DFT results

BHoIr3 [Pm-3m] by r2SCAN meta-GGA → shear modulus 117.7 GPa